DFT results

- reaction Ru(cymene)(chd)* → Ru(cyclo[CH2CHCHCHCHCH])(cymene)* + H* on Ru(0001) precovered with 5.7 NH per nm², 1.59 nm² cell, chd: 1,3-cyclohexadiene, cymene: p-cymene: rev-vdW-DF2 (remark: this method missed its lab check on clean surfaces' barriers; it binds differently on the clean surface) energy of the transition state less that on the clean surface, both relative to the gas 0.79 eV
- reaction Al(N(CH3)3)* → Al* + N(CH3)3* on Rh(111) precovered with 11.9 AlF per nm², supercell area of 1.01 nm²: rev-vdW-DF2 (remark: this method missed its lab check on clean surfaces' barriers; the layer rearranges into a higher form than its reference, and a lower one may exist; the search may have missed a lower arrangement of the layer; only an estimate, as no saddle converged; it binds differently on the clean surface) energy of the transition state less that on the clean surface, both relative to the gas 2.68 eV
- Ir(CH2CHCH2)(CO)3* + H* → Ir(CO)3* + CH3CHCH2* on Ir(211) (5.5 H/nm² precoverage), supercell area of 1.82 nm²: rev-vdW-DF2 (remark: this method missed its lab check on clean surfaces' barriers; only an estimate, as no saddle converged; the clean surface's value is doubtful) energy of the transition state less that on the clean surface, both relative to the gas 1.21 eV
- N2H4* + Cl* → NH2NH* + HCl* on Mo(110) (8.9 Cl/nm² precoverage), supercell area of 1.12 nm²: optB88-vdW//rev-vdW-DF2 (remark: the same calculation in rev-vdW-DF2 missed its lab check on clean surfaces' barriers; the barrier may be too high, as the path starts above the reactants' lowest state; the layer rearranges into a higher form than its reference, and a lower one may exist; it binds differently on the clean surface; the clean surface's value is doubtful) energy of the transition state less that on the clean surface, both relative to the gas 1.54 eV